Mn(H$_{2}$PO$_{4}$)$_{2}$ (space group C2/c, No. 15); r2SCAN+U+rVV10; shear modulus of elasticity: 21 GPa; elastic modulus (E): 55 GPa
Ba$_{3}$Ni$_{2}$O$_{6}$ (space group I4/mmm, No. 139); r2SCAN meta-GGA; shear modulus of elasticity: 51 GPa; elastic modulus (E): 131 GPa
Mg7Zn3O10 (space group Pmmm); r2SCAN meta-GGA; shear modulus of elasticity: 111 GPa; elastic modulus (E): 274 GPa
Co$_{3}$In$_{6}$Te (space group I4/mmm, No. 139); r2SCAN meta-GGA; shear modulus of elasticity: 41 GPa; elastic modulus (E): 102 GPa
L12 Ni$_{3}$Ge; r2SCAN meta-GGA; shear modulus of elasticity: 99 GPa; elastic modulus (E): 256 GPa
rhombohedral neodymium aluminum carbide (NdAl3C3) (space group R3m); r2SCAN+rVV10; shear modulus of elasticity: 119 GPa; elastic modulus (E): 285 GPa
BaLaAlTiO$_{6}$ (space group Pmmm, No. 47); r2SCAN meta-GGA; shear modulus of elasticity: 118 GPa; elastic modulus (E): 294 GPa
MnTi$_{7}$O$_{16}$ (space group P2/m, No. 10); r2SCAN meta-GGA; shear modulus of elasticity: 120 GPa; elastic modulus (E): 307 GPa
Sc$_{3}$Zn$_{2}$AlN (space group Fd$\bar{3}$m, No. 227); DFT (PBEsol); shear modulus of elasticity: 87 GPa; elastic modulus (E): 207 GPa
antiperovskite PtCu$_{3}$N; r2SCAN meta-GGA; shear modulus of elasticity: 63 GPa; elastic modulus (E): 171 GPa
Ca$_{3}$MgSnTe$_{5}$ (space group P3m1, No. 156); r2SCAN meta-GGA; shear modulus of elasticity: 24 GPa; elastic modulus (E): 61 GPa
ZrTa$_{4}$H$_{2}$S (space group P4/nmm, No. 129); r2SCAN meta-GGA; shear modulus of elasticity: 43 GPa; elastic modulus (E): 109 GPa
GdCuGaGe24Si32P5 (space group P1); r2SCAN meta-GGA; shear modulus of elasticity: 57 GPa; elastic modulus (E): 138 GPa
KSc21Te32 (space group P2/m); r2SCAN+rVV10; shear modulus of elasticity: 26 GPa; elastic modulus (E): 64 GPa
Fe$_{4}$As$_{2}$O$_{9}$ (space group P321, No. 150); r2SCAN+U; shear modulus of elasticity: 24 GPa; elastic modulus (E): 61 GPa
pyrite-type CdS$_{2}$ (space group Pa$\bar{3}$, No. 205); r2SCAN+rVV10; shear modulus of elasticity: 28 GPa; elastic modulus (E): 73 GPa
ScGe (space group Cmcm); DFT (PBEsol); shear modulus of elasticity: 63 GPa; elastic modulus (E): 156 GPa
MgZn2F6 (space group P42/mnm); r2SCAN meta-GGA; shear modulus of elasticity: 43 GPa; elastic modulus (E): 114 GPa
RbY$_{5}$Te$_{14}$ (space group P2$_{1}$/m, No. 11); r2SCAN+rVV10; shear modulus of elasticity: 17 GPa; elastic modulus (E): 42 GPa
Ba$_{3}$ScRuAsO$_{4}$ (space group P4/nmm, No. 129); r2SCAN+rVV10; shear modulus of elasticity: 47 GPa; elastic modulus (E): 120 GPa
TlTaF8 (space group P-1); r2SCAN+rVV10; shear modulus of elasticity: 6 GPa; elastic modulus (E): 17 GPa
Hf$_{3}$ZrC$_{4}$ (space group Pm$\bar{3}$m, No. 221); DFT (PBEsol); shear modulus of elasticity: 186 GPa; elastic modulus (E): 445 GPa
Nb$_{2}$CuZn$_{2}$Al (space group Cmcm, No. 63); r2SCAN meta-GGA; shear modulus of elasticity: 99 GPa; elastic modulus (E): 248 GPa
LiIrO$_{2}$ (space group R$\bar{3}$m, No. 166); r2SCAN meta-GGA; shear modulus of elasticity: 38 GPa; elastic modulus (E): 104 GPa
Hf (space group P4$_{1}$32, No. 213); r2SCAN meta-GGA; shear modulus of elasticity: 34 GPa; elastic modulus (E): 92 GPa; vs experiment: Hf (P63/mmc): Young's modulus = 141 GPa (97.0 wt% Hf, 2.8 wt% Zr); Hf (hcp, P63/mmc): shear modulus = 54.2 GPa (293 K)
Mg$_{7}$Zn$_{10}$As$_{2}$Te$_{14}$ (space group Fmm2, No. 42); r2SCAN meta-GGA; shear modulus of elasticity: 20 GPa; elastic modulus (E): 52 GPa
K$_{3}$Cu$_{2}$Au$_{11}$ (space group Immm, No. 71); r2SCAN meta-GGA; shear modulus of elasticity: 28 GPa; elastic modulus (E): 76 GPa
Ba3La2GeS4 (space group Cm); r2SCAN meta-GGA; shear modulus of elasticity: 29 GPa; elastic modulus (E): 73 GPa
Y$_{8}$HfN$_{8}$F$_{2}$ (space group C2/m, No. 12); r2SCAN+rVV10; shear modulus of elasticity: 111 GPa; elastic modulus (E): 267 GPa
UOCl$_{4}$ (space group I4/m, No. 87); r2SCAN meta-GGA; shear modulus of elasticity: 9 GPa; elastic modulus (E): 23 GPa
LuBiMg$_{2}$O$_{6}$ (space group P$\bar{1}$, No. 2); r2SCAN meta-GGA; shear modulus of elasticity: 49 GPa; elastic modulus (E): 129 GPa
KLi2VTe4 (space group I-42m); r2SCAN+rVV10; shear modulus of elasticity: 7 GPa; elastic modulus (E): 20 GPa